Calculations on Cu substituting for Zn (site 3 of 4) in MgZn2O3 (Amm2) (1 in 8) with DFT (r2SCAN) yield a net magnetic moment of the simulation cell (spin only) of 1 μ_B and a max. atomic spin moment ms of 0.664 μ_B.
With DFT (LDA), we obtain for RuPd2NiGe2 (P42/nmc) a calculated bandgap energy of 0.0 eV.